Within HSE06 + one-dimensional multiphonon theory, the H–O complex (H_i–O_i) in monoclinic hafnium dioxide (net spin 1 μB at charge -2 and 0 μB at charge -3, in a metastable form at charge -2) (remark: one charge is never the lowest (negative U); the pair isn't bound at some charges; the host also self-traps holes; from an extrapolated curve; other routes probably dominate; such values missed their lab check badly, and real capture can be far faster) is found to have a σp (direct multiphonon, 300 K, q = -3) of 3.7e-18 cm², a σp (direct multiphonon, 150 K, q = -3) of 2.1e-18 cm², a σp (direct multiphonon, 450 K, q = -3) of 1.1e-17 cm², a nonradiative hole capture coefficient at 300 K, direct multiphonon emission, for a centre initially in charge state -3 of 2.5e-11 cm³/s and an activation energy of the hole capture cross section near 300 K for charge state -3 of 0.05 eV.